DFT results

| compound | symmetry | theory | reflectivity (450 nm) [%] | reflectivity (550 nm) [%] | reflectivity (633 nm) [%] | reflectivity (650 nm) [%] |
|---|---|---|---|---|---|---|
| MgRhPt2 | P4/mmm | r²SCAN | 65 | 71 | 76 | 77 |